Simulation summary

Crystal  Symmetry  Functional  Calculated band gap [eV]  experimental value
Pt2TiO6  P42/mnm  HSE06 hybrid DFT  2.1  -
Pb6Tl2ThCa3  P-3m1  r²SCAN+rVV10  0.0  -
keatite (SiO2)  P43212  HSE06 hybrid DFT  7.6  SiO2 (amorphous): band gap = 8.9 eV (approximate)
MgPb2S3  P4/mmm  r²SCAN+rVV10  0.5  -